Relaxed structures from a DFT study of gaseous Ti(SiH3)(NMe2)3; name: tris(dimethylamido)(silyl)titanium

They can include metastable forms and fragments. An ion may have rearranged or come apart. Learned potentials proposed many of the starting structures.

The cation of Ti(SiH3)(NMe2)3 (6 C, 21 H, 3 N, 1 Si and 1 Ti atoms, charge +1, doublet), relaxed in ωB97X-D3(BJ):
32
pbc="F F F"
Ti 0.49 0.562 -0.479
Si -1.851 -1.039 0.785
H -0.859 -0.954 1.877
H -2.778 0.107 0.741
H -2.583 -2.327 0.828
C 2.552 -0.524 1.568
N 2.01 -0.168 0.274
C 2.877 -0.44 -0.864
H 2.78 -1.604 1.622
H 3.483 0.03 1.78
H 1.822 -0.283 2.355
H 2.376 -0.136 -1.817
H 3.823 0.128 -0.827
H 3.114 -1.515 -0.967
C -0.207 -2.338 -0.935
N -0.913 -1.044 -0.754
C -1.777 -0.748 -1.925
H 0.376 -2.572 -0.033
H -0.927 -3.151 -1.124
H 0.483 -2.28 -1.792
H -2.552 -1.523 -2.05
H -2.278 0.221 -1.79
H -1.175 -0.72 -2.847
C -1.134 2.669 -0.475
N -0.45 1.825 0.498
C -0.65 2.208 1.88
H -0.82 3.725 -0.408
H -0.895 2.342 -1.514
H -2.233 2.621 -0.369
H -0.083 1.535 2.54
H -1.718 2.155 2.159
H -0.303 3.24 2.062

The anion of Ti(SiH3)(NMe2)3 (6 C, 21 H, 3 N, 1 Si and 1 Ti atoms, charge -1, doublet), relaxed in ωB97X-D3(BJ):
32
pbc="F F F"
Ti -0.262 -0.212 0.225
Si -1.661 -1.533 2.069
H -1.384 -1.078 3.494
H -3.177 -1.477 2.056
H -1.441 -3.028 2.215
C 2.649 -0.288 -0.421
N 1.647 -0.574 0.571
C 2.224 -0.839 1.863
H 3.291 0.584 -0.153
H 3.342 -1.146 -0.59
H 2.175 -0.059 -1.392
H 1.43 -1.02 2.608
H 2.88 -1.74 1.86
H 2.851 0.005 2.238
C -0.102 -2.001 -2.198
N -0.739 -0.883 -1.551
C -1.84 -0.355 -2.317
H 0.722 -2.382 -1.573
H -0.804 -2.847 -2.379
H 0.326 -1.729 -3.191
H -2.631 -1.115 -2.509
H -2.312 0.483 -1.778
H -1.519 0.026 -3.314
C -0.395 2.638 -0.708
N -0.654 1.719 0.369
C -0.866 2.395 1.622
H 0.488 3.293 -0.516
H -0.197 2.088 -1.644
H -1.254 3.322 -0.903
H -1.021 1.661 2.432
H -1.764 3.055 1.605
H -0.005 3.041 1.915

The neutral form of Ti(SiH3)(NMe2)2 (4 C, 15 H, 2 N, 1 Si and 1 Ti atoms, doublet), relaxed in ωB97X-D3(BJ):
23
pbc="F F F"
Ti -0.278 -0.061 0.315
Si -2.482 0.057 1.79
H -3.203 1.365 1.654
H -3.517 -0.992 1.52
H -2.203 -0.054 3.261
C 0.52 2.454 1.297
N 0.811 1.478 0.26
C 1.874 1.879 -0.634
H 1.401 2.642 1.94
H 0.189 3.421 0.872
H -0.295 2.094 1.952
H 2.034 1.116 -1.412
H 1.634 2.83 -1.147
H 2.831 2.021 -0.096
C 1.191 -1.863 -1.573
N 0.004 -1.554 -0.805
C -1.049 -2.545 -0.936
H 1.968 -1.099 -1.412
H 1.622 -2.839 -1.279
H 0.977 -1.905 -2.659
H -0.715 -3.544 -0.595
H -1.925 -2.262 -0.328
H -1.389 -2.64 -1.985

The cation of Ti(SiH3)(NMe2)2 (4 C, 15 H, 2 N, 1 Si and 1 Ti atoms, charge +1, triplet), relaxed in ωB97X-D3(BJ):
23
pbc="F F F"
Ti 1.413 -0.395 0.021
Si -1.353 1.097 -0.189
H -1.017 0.949 -1.622
H -2.022 -0.085 0.382
H -2.128 2.338 0.056
C 0.084 1.191 2.14
N 0.217 1.28 0.666
C 0.924 2.518 0.261
H 1.078 1.213 2.62
H -0.496 2.038 2.543
H -0.426 0.256 2.415
H 0.985 2.576 -0.836
H 0.399 3.416 0.627
H 1.946 2.537 0.677
C -0.74 -2.708 -0.2
N 0.346 -1.81 -0.525
C 0.846 -1.895 -1.888
H -1.047 -2.56 0.845
H -1.618 -2.533 -0.849
H -0.436 -3.763 -0.321
H 0.073 -1.685 -2.649
H 1.645 -1.117 -2.054
H 1.329 -2.86 -2.12

The anion of Ti(SiH3)(NMe2)2 (4 C, 15 H, 2 N, 1 Si and 1 Ti atoms, charge -1, triplet), relaxed in ωB97X-D3(BJ):
23
pbc="F F F"
Ti -0.294 -0.099 0.394
Si -2.757 0.36 1.351
H -3.743 1.253 0.618
H -3.622 -0.876 1.545
H -2.853 0.966 2.743
C 1.081 2.158 1.662
N 0.861 1.513 0.391
C 1.53 2.184 -0.687
H 2.154 2.169 1.967
H 0.735 3.218 1.67
H 0.522 1.636 2.462
H 1.325 1.673 -1.644
H 1.204 3.244 -0.804
H 2.639 2.212 -0.558
C 1.117 -1.885 -1.684
N 0.034 -1.686 -0.762
C -0.861 -2.813 -0.714
H 1.789 -1.01 -1.688
H 1.74 -2.776 -1.432
H 0.767 -2.037 -2.733
H -0.355 -3.753 -0.391
H -1.685 -2.623 -0.003
H -1.33 -3.029 -1.703
